## HfSn2GeO8 (Cmmm)
optB86b-vdW results
remark: doubtful: it includes the strain energy of another functional's geometry
heat of formation: -2.28 eV per atom

## ordered Ba0.25Sr0.75S (P4/mmm)
DFT (r2SCAN) results
heat of formation: -2.46 eV per atom

## In6Ga2TeSe7 (Cm)
PET-OMat-S+D3(BJ) (machine-learned potential) results
heat of formation: -0.47 eV per atom

## Y8CoCu3S4 (Cm)
DFT (r2SCAN) results
heat of formation: -1.26 eV per atom

## HfTi5Ni4Zn2 (I4/mmm)
DFT-PBEsol results
heat of formation: -0.31 eV per atom

## Zr4SO3H4Br4 (R3m)
DFT (LDA) results
remark: doubtful: it includes the strain energy of another functional's geometry
heat of formation: -1.99 eV per atom

## FeBi2 (I4/mcm)
DFT-PBEsol results
heat of formation: 0.28 eV per atom

## PdNb2S6 (C2/m)
r2SCAN+D3(BJ) results
heat of formation: -1.04 eV per atom

## LiCrCoIO6 (R3)
hybrid DFT (HSE06) results
remark: doubtful: it includes the strain energy of another functional's geometry
heat of formation: -1.23 eV per atom

## Cu4ZnCdGe2S4Te4 (P1)
DFT (r2SCAN) results
heat of formation: -0.36 eV per atom

## Sn2PtSe6 (C2/m)
r2SCAN+D3(BJ) results
heat of formation: -0.46 eV per atom

## Pb5SSe2Te2 (Immm)
PET-OMat-S (machine-learned potential) results
heat of formation: -0.48 eV per atom

## Ta4FePt (P4/mcc)
SCAN+rVV10 results
remark: doubtful: it includes the strain energy of another functional's geometry
heat of formation: -0.34 eV per atom

## BaZnSn2 (Cmcm)
DFT-PBEsol results
heat of formation: -0.52 eV per atom

## Ca2PdPtIn (C2)
PET-OMAD-S (machine-learned potential) results
heat of formation: -0.78 eV per atom

## NiCuSn6 (R-3)
DFT (LDA) results
remark: doubtful: it includes the strain energy of another functional's geometry
heat of formation: 0.04 eV per atom

## Mo4S2Te5Se (Pm)
hybrid DFT (HSE06) results
remark: doubtful: it includes the strain energy of another functional's geometry
heat of formation: -0.51 eV per atom

## Co5Cu2Al7 (P4/mmm)
TM results
remark: doubtful: it includes the strain energy of another functional's geometry
heat of formation: -0.50 eV per atom

## LaIr2SnSb (P4/nmm)
rev-vdW-DF2 results
remark: doubtful: it includes the strain energy of another functional's geometry
heat of formation: -0.40 eV per atom

## Y3Ir2RhZn3 (P-62m)
AM05 results
remark: doubtful: it includes the strain energy of another functional's geometry
heat of formation: -0.63 eV per atom

## Cu4ZnCdSi2S4Se4 (P1)
PET-MAD-S 1.6+D3(BJ) (machine-learned potential) results
heat of formation: -0.59 eV per atom

## InGaO3 (Cmc2_1)
RPA@r2SCAN results
heat of formation: -1.93 eV per atom

## HfTiNbSn (P4mm)
r2SCAN+SOC results
remark: doubtful: it includes the strain energy of another functional's geometry
heat of formation: -0.29 eV per atom

## FePd2Ni6 (C2/m)
PET-OMat-S (machine-learned potential) results
heat of formation: -0.02 eV per atom